{"formula": "C1 K2 N2", "sg": "C2/m, No. 12", "xc": "DFT (r2SCAN)", "electronic permittivity": 2.62, "lowest optical vibration at Γ [cm⁻¹]": 85, "highest vibration at Γ, with the longitudinal shift [cm⁻¹]": 2097}
{"formula": "CsGaSbBr7", "sg": "Cmc21", "xc": "r²SCAN+rVV10", "volume [Å³/atom]": 35}
{"formula": "As2 O6 Sr1", "sg": "P-31m, No. 162", "xc": "DFT (r2SCAN)", "volume [Å³/atom]": 12}
{"formula": "Lu1 Pt2", "sg": "Imma, No. 74", "xc": "DFT (r2SCAN)", "share of sunlight that a flat surface absorbs [%]": 45, "plasmonic quality −ε1/ε2 at 633 nm": 0.00, "reflectance at 633 nm [%]": 50, "transmittance of daylight through a film 10 nm thick [%]": 18}
{"formula": "LiCa2CuSb4", "sg": "I-4m2", "xc": "r²SCAN+rVV10", "density [g/cm³]": 5.48, "cohesive energy [eV/atom]": 3.31, "states at Fermi level [per eV per atom]": 0.497}
{"formula": "MAX-phase Sc2GaC", "xc": "DFT (PBE)", "density [g/cm³]": 4.10, "energy above competing phases [meV/atom]": 57, "cohesive energy [eV/atom]": 5.22, "states at Fermi level [per eV per atom]": 0.63}
{"formula": "YAH (YAlO3)", "xc": "hybrid DFT (HSE06)", "calculated least direct gap [eV]": 5.70}
{"formula": "Ge1 P3 Zr4", "sg": "Pm-3m, No. 221", "xc": "DFT (r2SCAN)", "formation energy [eV/atom]": -1.4}
{"formula": "Ba1 Sn1 Te4 Tl2", "sg": "I-42m, No. 121", "xc": "r²SCAN+rVV10", "lowest optical vibration [cm⁻¹]": 12, "highest vibration at Γ, with the longitudinal shift [cm⁻¹]": 176, "frequency of Tl in step with its own copies [cm⁻¹]": 47}
{"formula": "scheelite-type YAsO4", "sg": "I41/a, No. 88", "case": "temperature: 300", "xc": "Boltzmann equation in r²SCAN", "mean lattice thermal conductivity in r2SCAN at 300 K [W/(m K)]": 11.6, "lattice thermal conductivity in its worst direction at 300 K by the Boltzmann equation in r2SCAN [W/(m K)]": 8.85, "ratio of the best direction's lattice thermal conductivity to the worst's at 300 K by the Boltzmann equation in r2SCAN": 1.47, "mean width of the phonons, as a share of their frequency, at 300 K by the Boltzmann equation in r2SCAN [%]": 1.1, "share of the lattice thermal conductivity that is tunnelling between modes at 300 K by the Boltzmann equation in r2SCAN [%]": 3}
{"formula": "Br6 Cs2 Sn1 Sr1", "sg": "I4/m, No. 87", "xc": "r²SCAN+rVV10", "formation energy [eV/atom]": -1.8}
{"formula": "Ni3Sn-type La3Al", "sg": "P63/mmc, No. 194", "xc": "r²SCAN+rVV10", "density [g/cm³]": 6.07, "energy above competing phases [meV/atom]": -31, "cohesive energy [eV/atom]": 4.37, "states at Fermi level [per eV per atom]": 1.12, "experimental value": "density 5.971 g/cm³ (hexagonal, X-ray density)"}